{"compound": "rhombohedral Li2TaNbO6", "space_group": "No. 146", "system": "Ti_{Ta}, sublattice concentration 1/4", "method": "LDA+U", "total spin moment m_s of the cell [μB]": 0.998, "largest local magnetic moment (spin contribution) [μB]": 0.165}
{"compound": "trigonal In2PSb", "space_group": "No. 156", "system": "neutral P_{In} (next to 1 P and 3 Sb), 36 atoms/cell", "method": "vdW-DF-cx", "remark": "doubtful", "total spin moment m_s of the cell [μB]": 0.245, "largest local magnetic moment (spin contribution) [μB]": 0.055}